{"formula": "HfSSe", "sg": "P2", "xc": "HSE06+D3(BJ)", "cell volume per atom [Å3/atom]": 27.6}
{"formula": "FeCo3Ni3", "sg": "P63/m", "case": "-2.4% (0001) biaxial strain", "xc": "MACE-MPA-0 (machine-learned potential)", "cell volume per atom [Å3/atom]": 10.7}
{"formula": "WSeTe", "sg": "Cm", "xc": "rev-vdW-DF2", "remark": "doubtful: two programs disagree under rev-vdW-DF2", "energy relative to the C2/m ordering [meV atom⁻¹]": 51.06}
{"formula": "ordered Zn0.5Cd0.5S2", "sg": "P21/c", "xc": "DFT-PBEsol", "calculated VBM–CBM gap [eV]": 1.25}
{"formula": "MnCo2B4", "sg": "Immm", "xc": "DFT-r2SCAN", "bulk modulus K [GPa]": 270}
{"formula": "EuCa6", "sg": "R-3", "xc": "SOGGA", "magnetization M [μB per atom]": 1.08}
{"formula": "FeCo2Ni5", "sg": "Cmmm", "xc": "DFT-HSE06", "remark": "doubtful: it includes the strain energy of another functional's geometry", "formation enthalpy [eV/atom]": -0.13}
{"formula": "SrZnSn", "sg": "P-6m2", "xc": "r²SCAN+D3(BJ)-ATM", "cell volume per atom [Å3/atom]": 28.1}
{"formula": "BaSrLaNbO6", "sg": "Cm", "xc": "DFT-PBEsol", "remark": "doubtful", "me* [mₑ]": 1.02}
{"formula": "MnAuNiAl", "sg": "Pmmm", "xc": "PET-OMat-S (machine-learned potential)", "remark": "not the ground state; without LO-TO splitting", "top zone-centre optical mode [cm-1]": 308}
{"formula": "TiNbN2", "sg": "R-3m", "xc": "DFT-r2SCAN", "formation enthalpy [eV/atom]": -1.58}
{"formula": "Y3PtZn2", "sg": "P-3m1", "xc": "AM05", "remark": "doubtful: it includes the strain energy of another functional's geometry", "formation enthalpy [eV/atom]": -0.62}